Calculated properties

With r2SCAN+SOC, we obtain for the neutral Va_Ir defect in Ir₂WV (space group P4/mmm) (32-atom cell) an electronic density of states near the Fermi level (within about 0.4 eV) of 0.748 states/eV per atom.
With r2SCAN, we obtain for a neutral Zr vacancy in Sc3ZrSn2 (space group P-4m2) (24-atom cell) (remark: doubtful: the average over energy may be far from the value at the Fermi level itself, and can even change the other way) an electronic density of states near the Fermi level (within about 0.4 eV) of 0.869 states/eV per atom.
With r2SCAN, we obtain for V₄ZrHf (space group F-43m) an electronic density of states near the Fermi level (within about 0.4 eV) of 1.962 states/eV per atom.
Calculations on the neutral Si_Fe defect in Fe₈Mn₃Si₅ (space group Pm-3m) (32-atom cell) with r2SCAN+rVV10 (remark: doubtful) yield an electronic density of states near the Fermi level (within about 0.4 eV) of 0.473 states/eV per atom, a degree of spin polarisation around E_F of 74.67 %, a net spin magnetic moment per cell of 20 μ_B and a largest atomic spin magnetic moment of 2.943 μ_B.
With PBEsol, we obtain for the neutral Vac_Ag defect (site 1 of 3) in Al₃Ag₃Co (space group R3m) (28-atom cell) an electronic density of states near the Fermi level (within about 0.4 eV) of 0.538 states/eV per atom and a degree of spin polarisation around E_F of -25.67 %.
With HSE06, we obtain for the Ag_Ni defect in NiVP (space group P-62m) (1 in 9) (remark: doubtful: the average over energy may be far from the value at the Fermi level itself, and can even change the other way) an electronic density of states near the Fermi level (within about 0.4 eV) of 0.358 states/eV per atom.
Calculations on the neutral Au_Ni defect in AuNi₄Sc (space group F-43m) (24-atom cell) with optB86b-vdW yield an electronic density of states near the Fermi level (within about 0.4 eV) of 0.985 states/eV per atom.
With AM05, we obtain for the Cu_Au defect in AuCo₂Hf₅ (space group I4/mcm) (1 in 4) an electronic density of states near the Fermi level (within about 0.4 eV) of 1.002 states/eV per atom.
With r2SCAN, we obtain for the Fe_Pt defect (site 1 of 3) in ZnPt₅Co₄ (space group P4/mmm) (5% Fe) an electronic density of states near the Fermi level (within about 0.4 eV) of 0.737 states/eV per atom, a degree of spin polarisation around E_F of -61.30 % and a largest atomic spin magnetic moment of 3.052 μ_B.
With r2SCAN, we obtain for ZnCuAuRh (space group F-43m) an electronic density of states near the Fermi level (within about 0.4 eV) of 0.284 states/eV per atom.
Calculations on the neutral Au_Al defect in AlAgAuY (space group F-43m) (32-atom cell) with MGGAC yield an electronic density of states near the Fermi level (within about 0.4 eV) of 0.391 states/eV per atom.
With r2SCAN+rVV10, we obtain for V3Al (space group P4/mmm) an electronic density of states near the Fermi level (within about 0.4 eV) of 0.796 states/eV per atom.